Within r²SCAN, an O atom (bonded to 1 In, 1 Ga and 2 Zn; 2.25 Å from the defect) at interstitial H (charge -1; as H on metal; nearest metals Zn at 1.6 Å, Ga at 2.0 Å, Zn at 2.2 Å, Zn at 2.8 Å and Ga at 2.9 Å) in InGaZnO₄ (amorphous, quench rate = 3 K/ps) (remark: not checked against measurements; a learned potential made the glass; usually not the lowest form at this charge; without the cell's charged background, about 0.2 eV higher per unit of positive charge; with the core hole its sign may differ) is found to have an O 1s BE shift (initial state only) vs. mean O BE of the defect-free film of 0.51 eV and an initial-state O 1s core-level binding energy shift relative to the same atom in the defect-free structure of -0.12 eV.